Calculated properties

| Crystal | Space group | Case | Theory | Remark | Result | experimental value |
|---|---|---|---|---|---|---|
| orthorhombic SrScAgSSe2 | Cmcm | - | MS1 | - | electron effective mass 0.74 mₑ | - |
| Sn3S5Se | - | substitutional Bi on the S site (site 2 of 2) in a sheet, sublattice concentration 1/20 | DFT-HSE06 | doubtful | ionisation energy 5.91 eV | - |
| (100) tetragonal MgZr surface | P4/nmm | 9.2-Å-thick slab | DFT-HSE06 | doubtful: it includes the strain energy of another functional's geometry | surface formation energy 1.50 J/m2 | - |
| tetragonal AgCuAlInTe4 | I-4 | - | DFT-PBEsol | - | Debye temperature from elastic constants 195.8 K | - |
| (11-20) rhombohedral Sr2AuN surface | R3m | 7.6-Å-thick slab | vdW-DF3-opt2 | doubtful: it includes the strain energy of another functional's geometry | surface formation energy 0.74 J/m2 | - |
| pyrite-type SnO2 | Pa-3 | substitutional Ca on the Sn site, sublattice concentration 1/16 | DFT-PBEsol | - | calculated largest gap near E_F 0.919 eV; calculated gap between the highest occupied and lowest unoccupied levels 0.000 eV | SnO2 (P42/mnm): band gap = 3.7 eV (n-type) |
| trigonal YPtSn | P31m | - | r2SCAN+SOC | - | density of states within about 0.4 eV of the Fermi energy 0.318 states/eV per atom | - |
| Y3PtAl3Ge2 | P-62m | (10-10) surface, 18.0 Å film | DFT-r2SCAN | - | average nearest-neighbor distance 2.741 Å; film thickness measured between the outermost atomic centers 16.93 Å; minimum distance between any two atoms 2.587 Å | - |